First-principles data

crystal  system  theory  lowest zone-centre optic mode frequency (negative when imaginary) [cm^-1]
hexagonal CdTe  pressure: 1 GPa  GGA-PBE  26.14